## ZrSn$_{2}$S$_{6}$, two-dimensional (2D) nanosheet, ε$_{biax}$ = +0.5% in plane
HSE06@PBE results
electron affinity (EA): 5.4 eV

## Bi$_{2}$S$_{3}$ (bismuth trisulfide), two-dimensional (2D) nanosheet
PBE+D3(BJ) results
electron affinity (EA): 5.3 eV

## InSe, sheet
DFT-PBEsol results
electron affinity (EA): 3.7 eV

## HfSe$_{2}$ (hafnium(IV) selenide), two-dimensional (2D) nanosheet, +1.6% in-plane uniaxial strain perpendicular to the shortest lattice vector
DFT-PBEsol results
electron affinity (EA): 5.0 eV